| Compound | Symmetry | Functional | N(E) within ~0.2 eV of E_F [states/eV per atom] | Spin polarization near the Fermi level [%] | Largest atomic spin magnetic moment [μ_B] |
|---|---|---|---|---|---|
| Mg₂YFe₂ | I4/mmm | DFT-r2SCAN | 0.574 | -22.22 | 2.473 |